Simulation summary

ilmenite-type lithium tantalate (0001) surface (R-3, rhombohedral) by r2SCAN+rVV10 -> E_surf 0.47 J m-2
Ga2Al2Ge4TeSe3 (0001) surface (R3m, rhombohedral) by r2SCAN+rVV10 (remark: from the mean of two unlike faces) -> electron affinity (semilocal DFT) 3.97 eV, depth of the valence band maximum below the vacuum level in semilocal DFT 4.54 eV
Ag3AuIn2(SO4)6 (P-1, triclinic) by r2SCANh -> theoretical Eg 1.45 eV
Fe2TaGe (Fm-3m) by r²SCAN -> volume 13.0 A^3/atom
LuYO3 (P63cm) by r²SCAN -> volume 14.4 A^3/atom
Rh2Au2Hg2Cd3 intermetallic (Cmmm, orthorhombic) by r²SCAN -> volume 18.4 A^3/atom
molybdenum telluride (Mo3Te4) (R-3, rhombohedral) by r²SCAN -> B0 37 GPa
calcium zirconium antimonide (CaZrSb) (I4/mmm, tetragonal) by r2SCAN+rVV10 -> magnetization M 0.00 μB/atom
OsPt2Sb2As2Te2 (Pbca, orthorhombic) by r2SCAN+rVV10 -> D_calc 10.81 g/cm^3, E_compound − E_competing phases 61 meV atom⁻¹, atomisation energy per atom 4.52 eV/atom
Ta2O5 (tantala) (I4/mmm, tetragonal) by r²SCAN -> D_calc 7.40 g/cm^3, E_compound − E_competing phases 41 meV atom⁻¹, atomisation energy per atom 7.31 eV/atom; vs experiment: Ta2O5 (phase not stated): cohesive energy = 7.16 eV per atom (atomization enthalpy at 298 K, from measured heats, thermochemical cycle); Ta2O5 (α, tetragonal): density = 8.37 g/cm³
ZnSe2O5 (zinc diselenite) (Pbcn, orthorhombic) by HSE -> theoretical Eg 4.41 eV
TlHf2S4 (Pnma) by r²SCAN -> B0 69 GPa
rubidium copper carbide (RbCuC2) (P4/mmm, tetragonal) by r²SCAN -> magnetization M 0.00 μB/atom
cesium barium oxide (Cs2BaO2) (R-3m, rhombohedral) by r2SCAN+rVV10 -> volume 27.3 A^3/atom
CsBe3Si5P9 (P222_1, orthorhombic) by r2SCAN+rVV10 -> B0 81 GPa
AgAu2Sc2InO6 (C2/m, monoclinic) by r²SCAN -> volume 14.1 A^3/atom